Computed values

PBEsol run on Si₄GeC₃ (P4̄3m), Sb_Si defect, 1/16 substitution (remark: doubtful) finished: energy of substitution = 1.88 eV
LDA run on FeIn₂S₄ (I4₁/amd), O_S defect, 1/16 substitution (remark: doubtful: it includes the strain energy of another functional's geometry) finished: energy of substitution = -1.22 eV
PBE+D3(BJ) run on W2SSe3 (P-6m2), Te substituting for Se (site 3 of 3), 1 in 18 finished: energy of substitution = 0.88 eV
PBEsol run on ordered W₀.₅Mo₀.₅O₃ (P4mm), Ta_W defect, 1/4 substitution (remark: doubtful) finished: energy of substitution = -0.44 eV
r2SCAN+rVV10 run on TaMoS₄ (P6̄m2), Re_Mo defect, doped at 1 in 4, biaxially strained by -1.2% in the (0001) plane (remark: doubtful: it includes the strain energy of another functional's geometry) finished: energy of substitution = 1.45 eV
r2SCAN run on ordered Ge₁.₅Si₁.₅N₄ (Pm), C_N defect (site 7 of 8), 1/16 substitution finished: energy of substitution = 3.25 eV
optB86b-vdW run on AsSbSe₃ (Pnma), Si_Sb defect, 1/8 substitution (remark: doubtful: it includes the strain energy of another functional's geometry) finished: energy of substitution = 0.77 eV
PBEsol run on GeSiO4 (C2221), Al substituting for Ge, 1 in 4 finished: energy of substitution = -0.98 eV
PBE run on ordered Mg₀.₅Zn₀.₅Se (P3m1), I_Se defect (site 2 of 6), 1/18 substitution finished: energy of substitution = 1.98 eV
MACE-MPA-0 (machine-learned potential) run on TiSiO4 (Cmmm), Ta substituting for Ti, 1 in 4 finished: energy of substitution = 0.31 eV
PBEsol run on Ge₅HfN₈ (I4̄), Al_Ge defect (site 2 of 2), 1/10 substitution finished: energy of substitution = -1.38 eV
PET-MAD-S 1.6 (machine-learned potential) run on ordered Ge₀.₇₅Si₀.₂₅ (R3m), Bi_Ge defect (next to 4 Ge), 1/21 substitution finished: energy of substitution = 1.29 eV
PBE run on rutile IrO₂, H_O defect, 1/16 substitution finished: energy of substitution = 2.67 eV
PBE run on Hf₂ZrC₃ (P3̄m1), Ta_Zr defect, 1/4 substitution finished: energy of substitution = 0.16 eV
LDA run on ordered Sn₀.₈₇₅Ge₀.₁₂₅ (P4̄3m), Ga_Ge defect, 1/4 substitution (remark: doubtful) finished: energy of substitution = -0.11 eV
PBE run on MgCdZn₂O₄ (Pm), In_Cd defect (site 1 of 2), 1/4 substitution (remark: doubtful: it includes the strain energy of another functional's geometry) finished: energy of substitution = -0.45 eV
PBE+D3 run on trigonal Te, I_Te defect, 1/27 substitution finished: energy of substitution = -0.09 eV
PET-OMAD-S (machine-learned potential) run on Al₂Cu (P3̄m1), Au_Cu defect, in-plane biaxial strain of +2%, (0001) orientation (pseudocubic {111}), 1-in-9 substitution finished: energy of substitution = -0.51 eV
PBE run on ordered Sb₂S₁.₅Te₁.₅, N_S defect (5-fold site) in a sheet, 1/6 substitution finished: energy of substitution = 2.63 eV
PBE+D3(BJ) run on beta-Si₃N₄ (P6₃/m), C_N defect (site 2 of 2), 1/24 substitution (remark: doubtful: it includes the strain energy of another functional's geometry) finished: energy of substitution = 3.52 eV
LDA run on β-Ge₃N₄, Bi_Ge defect, 1/12 substitution (remark: doubtful: it includes the strain energy of another functional's geometry) finished: energy of substitution = 4.71 eV
LDA run on Ge₅C (I4̄m2), Al_C defect, 1/5 substitution (remark: doubtful: it includes the strain energy of another functional's geometry) finished: energy of substitution = -3.05 eV
r2SCAN run on Cs₃TaO₈ (I4̄2m), N_O defect (site 1 of 2), 1/16 substitution finished: energy of substitution = 2.60 eV
PBEsol run on ordered Sn₀.₂₅Si₀.₇₅C (P4̄3m), Ga_Sn defect, 1/4 substitution finished: energy of substitution = -0.13 eV